Simulation summary

PBEsol+D3(BJ) gives Ba₂Sb₂O₅ (space group P2₁/c) (+1% biaxial strain in the (001) plane) (remark: doubtful) a harmonic average of the effective mass of holes over crystal directions of 1.255 m₀.